Computed values

transition-state theory on r2SCAN+rVV10 (no better than guessing on published processes) gives the initial uptake of tricarbonyl(2,3-dimethylbutadiene)ruthenium after the inhibitor butanethiol (100 Pa; a full layer wherever it stays) on clean Cu(111) vs. SiOCH modelled as methylated a-SiO$_{2}$ with 2.8 Si-CH$_{3}$/nm² and 1.4 OH/nm² (precursor partial pressure 10 Pa) (remark: this method missed its lab check on sticking probabilities; first steps on ideal surfaces, not a film's selectivity; one patch of a glass that a learned potential made; the limits are for a further step that takes 1 s or no time; the slab may have a lower form; this approach missed its lab check on selectivity; uptake on Cu(111) is rough; uptake on SiOCH may be too low) a lower bound on log10(r$_{uptake}$ on Cu(111) / r$_{uptake}$ on SiOCH) at 250 °C of -39.8 and an upper limit of the common logarithm of the uptake rate on Cu(111) divided by that on SiOCH, 250 °C of -38.1.